Computed values

compound & system & method & remark & result \\
\hline
amorphous SiO2 with 4.1 OH per nm² & reaction C2H2N3* + H2O → triazole + OH* at a full inhibitor layer of 1,2,4-triazole (bound by triazole + OH* → C2H2N3* + H2O; 3.4 per nm²), 1.45 nm² cell & HSE06-D3(BJ)//r2SCAN+rVV10 & r2SCAN+rVV10 missed its lab check on layers' densities and losses; one patch of a glass that a learned potential made; the slab has a lower form & activation barrier (from the adsorbed state) 0.32 eV; transition-state energy (relative to the separated reactants) -0.26 eV; reaction energy (from the separated reactants to the adsorbed products) -1.00 eV; reaction energy (from the separated reactants to the separated products) -0.33 eV; desorption energy of the gaseous product 0.67 eV \\
amorphous Si3N4 with 4.3 NH2 and 4.3 NH per nm² & reaction N-H* + Ru(EtCp)(dmpd) → N-Ru(EtCp)* + Hdmpd (Ru(EtCp)(dmpd) = (2,4-dimethylpentadienyl)(ethylcyclopentadienyl)ruthenium) at a full inhibitor layer of butanal (bound by butanal → C4H8O*; 0.9 per nm²), 1.16 nm² cell & HSE06-D3(BJ)//r2SCAN+rVV10 & not checked against measurements; crowded by its periodic images; from a constrained structure, not a true saddle; its edge-sharing tetrahedra may be unusually reactive; one patch of a glass that a learned potential made; the slab has a lower form & activation barrier (from the adsorbed state) 1.75 eV \\
adsorbate-free Si(001)-(2×1) & reaction Si2H6(g) → SiH3* + SiH3* (dissociative adsorption; the two halves go to the two atoms of one dimer) at whichever two nearby dimer atoms give the lowest path (bare Si and bare Si), surface supercell of 2.36 nm² & RPBE//r2SCAN+rVV10 & r2SCAN+rVV10 missed its lab check on barriers; a lower path may exist & activation barrier (from the adsorbed state) 0.53 eV; transition-state energy (relative to the separated reactants) 0.67 eV; reverse barrier 2.42 eV; overall barrier (largest rise from any state to a later one) 0.67 eV \\
amorphous HfO$_{2}$ with 6.7 OH/nm² & reaction O-H* + Ru(tmm)(CO)3 → O-Ru(CO)3(tmm·H)* (Ru(tmm)(CO)3 = tricarbonyl(trimethylenemethane)ruthenium), supercell area of 1.19 nm² & HSE06-D3(BJ)//r2SCAN+rVV10 & r2SCAN+rVV10 missed its lab check on barriers; one patch of a glass that a learned potential made & activation barrier (from the adsorbed state) 1.46 eV; transition-state energy (relative to the separated reactants) 0.39 eV \\
Si-monolayer-covered Ge(001)-(2×1), H-terminated except at the reaction site & reaction Cl* + H* → HCl(g) (recombinative desorption) with one atom from each of two neighbouring top atoms that aren't dimerised (SiH-Cl and SiH-H), surface supercell of 2.56 nm² & r2SCAN+rVV10 & this method missed its lab check on barriers; a lower path may exist & activation barrier 2.12 eV; reverse barrier (from the adsorbed products) 1.22 eV \\
amorphous Al$_{2}$O$_{3}$ with 7.2 OH/nm² & reaction C2F3O2* + H2 → CF3COOH + H* at a full inhibitor layer of CF3COOH (bound by CF3COOH + OH* → C2O2F3* + H2O; 3.6 per nm²), supercell area of 1.11 nm² & optB88-vdW//r2SCAN+rVV10 & r2SCAN+rVV10 missed its lab check on layers' densities and losses; one patch of a glass that a learned potential made; the slab has a lower form & activation barrier (from the adsorbed state) 1.99 eV; transition-state energy (relative to the separated reactants) 1.84 eV; reaction energy (from the separated reactants to the adsorbed products) 1.21 eV; reaction energy (from the separated reactants to the separated products) 2.18 eV; desorption energy of the gaseous product 0.97 eV \\
bare TiN(100) surface & reaction MoO2Cl2 → MoO2Cl* + Cl* at a full inhibitor layer of butylphosphonic acid (bound by BuPO3H2 → PC4H10O3* + ½ H2; 5.6 per nm²), less one molecule per cell,, supercell area of 1.78 nm² & optB88-vdW//r2SCAN+rVV10 & not checked against measurements; the adsorbed precursor is ionized, so this holds only at about one per cell & activation barrier (from the adsorbed state) 1.11 eV \\
Ge(111) surface covered with adsorbed chlorine & reaction SiH4(g) + Cl* → H* + SiH3Cl(g) (exchange with a surface group; the two bonds swap partners) at a surface Ge atom, surface supercell of 1.25 nm² & r2SCAN+rVV10 & not checked against measurements & activation barrier (from the adsorbed state) 1.75 eV; transition-state energy (relative to the separated reactants) 1.61 eV; reverse barrier (from the adsorbed products) 2.08 eV; overall barrier (largest rise from any state to a later one, desorption included) 1.75 eV \\